DFT results

| Crystal | Case | Theory | Remark | Thermodynamically stable charge state for all Fermi levels in the GaN gap [e] |
|---|---|---|---|---|
| Si_Ga near the Si3N4/GaN heterointerface on the polar faces | 4.0 Å into the GaN from interface 2, the N face, (000-1), of GaN against Si3N4, at a site bonded to 4 N | HSE | one site in one model; shallow levels aren't counted | 1 |
| interstitial O near the interface of SiO2 on GaN(1-100) | 0.5 Å into the amorphous SiO2 from interface 1, bonded to 2 Si at charge 0 | r²SCAN | one site in one model; shallow levels aren't counted; the defect moves or rebonds away from this site | 0.00 |
| Ga dangling bond (backed by three N) with Mg in place of the Ga near the interface of HfO2 on GaN(0001) | 0.7 Å into the GaN from interface 1, the Ga face, (0001), of GaN against HfO2 | r²SCAN | one site in one model; shallow levels aren't counted | 0.00 |